Simulation summary

Zn2Pt3Ta (space group P4/mmm)
functional: r²SCAN
Ta 5d electron count per atom (filled states): 4.0
centre of gravity of the occupied Ta 5d states with respect to the Fermi energy: -3.00 eV
Pt 5d electron count per atom (filled states): 9.1
centre of gravity of the occupied Pt 5d states with respect to the Fermi energy: -3.92 eV
Zn 3d electron count per atom (filled states): 10
centre of gravity of the occupied Zn 3d states with respect to the Fermi energy: -7.58 eV

Ba3SrSi2 (space group Pmc21)
functional: r²SCAN
Ba 5p electron count per atom (filled states): 6.0
occupied Ba 5p band centre relative to the VBM: -13.81 eV
Si 3p electron count per atom (filled states): 4.3
occupied Si 3p band centre relative to the VBM: -0.84 eV